## Cr3Si-type triniobium aluminide, Ir replacing Nb, on 1 of 24 sublattice sites
PBEsol results
energy of substitution: -1.5 eV

## As₄In₂SnZn (No. 121), Au replacing Zn, on 1 of 4 sublattice sites
r2SCAN results
energy of substitution: 1.3 eV

## C₂TaTi (No. 99), Pb replacing Ta (site 1 of 3), on 1 of 12 sublattice sites
PET-OMat-S (machine-learned potential) results
energy of substitution: 8.6 eV

## Ni₆SnY₁₂ (No. 204), Pd replacing Ni, on 1 of 12 sublattice sites
r2SCAN+rVV10 results
energy of substitution: -0.9 eV

## Ag₂GeMgS₄ (No. 82), Pb replacing Ge, on 1 of 5 sublattice sites
LDA results
remark: doubtful: it includes the strain energy of another functional's geometry
energy of substitution: 1.1 eV

## Cu3Au-type Cu₃Pt, Fe replacing Pt, on 1 of 8 sublattice sites
r2SCAN results
energy of substitution: 1.3 eV

## ditantalum silicide (No. 140), Ag replacing Ta, on 1 of 16 sublattice sites
r2SCAN results
energy of substitution: 2.4 eV

## Ga₄PdRh₃Y₂ (No. 21), La replacing Y, on 1 of 6 sublattice sites
optB88-vdW results
remark: doubtful: it includes the strain energy of another functional's geometry
energy of substitution: 0.0 eV

## pentamagnesium digallide (No. 15), Zn replacing Ga, on 1 of 8 sublattice sites
SevenNet-l3i5 (machine-learned potential) results
energy of substitution: 0.2 eV

## NNbO₃Zr (No. 4), In replacing Zr, on 1 of 4 sublattice sites
r2SCAN+D3(BJ)-ATM results
remark: doubtful: it includes the strain energy of another functional's geometry
energy of substitution: 7.1 eV

## CGe₅Si₂ (No. 35), B replacing C, on 1 of 4 sublattice sites
r2SCAN+D3(BJ)-ATM results
energy of substitution: -1.3 eV

## Cd6S5Se (P2/m), Br substituting for S (site 3 of 3), 1 in 10
vdW-DF2 results
remark: doubtful: it includes the strain energy of another functional's geometry
energy of substitution: -0.7 eV

## Ni₂Rh₇ (No. 162), Pt replacing Ni, on 1 of 6 sublattice sites
MACE-MPA-0 (machine-learned potential) results
energy of substitution: -0.3 eV

## MoSi₈VW₂ (No. 123), Sb replacing Si (next to 5 Si, 4 V and 1 W), on 1 of 32 sublattice sites
PET-MAD-S 1.6 (machine-learned potential) results
energy of substitution: 2.3 eV

## Al₃MnSc₃Si₂ (No. 157), Ge replacing Si, on 1 of 6 sublattice sites
HSE06 results
remark: not the ground state; doubtful
energy of substitution: -0.1 eV

## Mg2Zn5S6Se (R3m), Al substituting for Zn (site 5 of 5), 1 in 15
r2SCAN results
energy of substitution: 1.4 eV

## beta-MgMoO4 (C2/m), Ta substituting for Mo (site 2 of 2), 1 in 4
r2SCAN results
energy of substitution: 0.0 eV

## Ba₂IrO₆Zn (No. 225), Cl replacing O, on 1 of 18 sublattice sites
SevenNet-l3i5+D3(BJ) (machine-learned potential) results
remark: not the ground state
energy of substitution: 1.1 eV

## AuTi₄Zn (No. 123), Nb replacing Ti (next to 8 Ti and 4 Zn), on 1 of 16 sublattice sites
WC results
remark: doubtful: it includes the strain energy of another functional's geometry
energy of substitution: 0.4 eV

## S₃Sc₄Se (No. 65), P replacing S (site 1 of 2), on 1 of 12 sublattice sites
PET-MAD-S 1.6 (machine-learned potential) results
energy of substitution: 0.6 eV

## pentatantalum trisilicide (No. 69), Pt replacing Si (10-fold site), on 1 of 12 sublattice sites
HSE06 results
remark: doubtful: it includes the strain energy of another functional's geometry
energy of substitution: 0.1 eV

## 2H-gallium monophosphide, Co replacing Ga, on 1 of 18 sublattice sites
HSE06 results
remark: doubtful: it includes the strain energy of another functional's geometry
energy of substitution: 1.4 eV

## manganese aluminum (No. 221), As replacing Al, on 1 of 16 sublattice sites
r2SCAN results
energy of substitution: 1.3 eV

## CdCu₂S₄Si (No. 31), Ca replacing Cu, on 1 of 8 sublattice sites
r2SCAN+rVV10 results
energy of substitution: -1.2 eV

## CrV₃Zr₂ (No. 166), Ti replacing vanadium, on 1 of 12 sublattice sites
PBEsol results
energy of substitution: 0.2 eV

## Ag₄Au₄Pd (No. 139), Pt replacing Ag, on 1 of 12 sublattice sites
LDA results
remark: doubtful: it includes the strain energy of another functional's geometry
energy of substitution: 0.2 eV

## Ba₂Cu₃S₆V (No. 15), P replacing S (4-fold site), on 1 of 12 sublattice sites
HSE06 results
remark: doubtful: it includes the strain energy of another functional's geometry
energy of substitution: 1.7 eV

## kotulskite (palladium monotelluride) (No. 194), Ru replacing Pd, on 1 of 16 sublattice sites
vdW-DF-C09 results
remark: doubtful: it includes the strain energy of another functional's geometry
energy of substitution: 1.0 eV

## Pd₁₂V (No. 204), Zn replacing Pd, on 1 of 24 sublattice sites
HSE06 results
energy of substitution: -1.6 eV

## Sb2Te3 (Fdd2), Sn substituting for Sb, 1 in 12
r2SCAN+SOC results
remark: doubtful: it includes the strain energy of another functional's geometry
energy of substitution: -0.3 eV

## 2Ha-tantalum(IV) selenide, La replacing Ta, on 1 of 8 sublattice sites
LDA results
remark: doubtful: it includes the strain energy of another functional's geometry
energy of substitution: 0.7 eV

## Sn₂Zn (No. 225), Cu replacing Zn, on 1 of 8 sublattice sites
r2SCAN results
energy of substitution: -0.1 eV